{"formula": "orthorhombic LiSm₂Rh₂", "sg": "Immm, #71", "xc": "r2SCAN meta-GGA", "remark": "4f moments left out", "net moment [μB per atom]": 0.00}
{"formula": "orthorhombic Y₂GaS", "sg": "Cmcm, #63", "xc": "r2SCAN meta-GGA", "net moment [μB per atom]": 0.00}
{"formula": "tetragonal MgZn₃Te₄", "sg": "I4̄2m, #121", "xc": "r²SCAN+rVV10", "net moment [μB per atom]": 0.00}
{"formula": "cubic CaRh", "sg": "Pm3̄m, #221", "xc": "r2SCAN meta-GGA", "net moment [μB per atom]": 0.00}
{"formula": "ThTe5", "sg": "Cmcm", "xc": "rev-vdW-DF2", "net moment [μB per atom]": 0.00}
{"formula": "trigonal Sc₂TiN₃", "sg": "P3̄m1, #164", "xc": "r2SCAN meta-GGA", "net moment [μB per atom]": 0.00}
{"formula": "montroydite (HgO)", "xc": "r2SCAN meta-GGA", "net moment [μB per atom]": 0.00}
{"formula": "tetragonal CaAg₂GeSe₄", "sg": "P4̄2m, #111", "xc": "r2SCAN meta-GGA", "net moment [μB per atom]": 0.00}
{"formula": "orthorhombic Y₂ZnSi₃", "sg": "Imm2, #44", "xc": "r2SCAN meta-GGA", "net moment [μB per atom]": 0.00}
{"formula": "monoclinic GaNb₃O₉", "sg": "C2/c, #15", "xc": "r2SCAN meta-GGA", "net moment [μB per atom]": 0.00}
{"formula": "cubic Sc₃SnB", "sg": "Pm3̄m, #221", "xc": "r²SCAN+rVV10", "net moment [μB per atom]": 0.00}
{"formula": "hexagonal Th₂NbB₆C₃", "sg": "P6/mmm, #191", "xc": "GGA-PBEsol", "net moment [μB per atom]": 0.00}